r2SCAN predicts that Sb2Se2S (space group P21/m) has an energy of formation of -0.29 eV per atom.
r2SCAN+rVV10 gives PtCu3 (space group #221) a density of 12.97 g/cm³, an energy above competing phases of -22 meV/atom, a cohesive energy of 4.78 eV/atom and a states at Fermi level of 0.40 per eV per atom.
r2SCAN, of the electrons alone, at long wavelengths gives SiB2O5 (space group R32) a birefringence of 0.078 and a refractive index of 1.431.
r2SCAN predicts that SrHg2 (space group P6/mmm) has a width of the hyperbolic range of photon energy of 0.00 eV, a chroma C* of 12, a lightness L* of 80, a redness a* of 6, a yellowness b* of 11 and a least plasma energy over polarisations of 4.47 eV.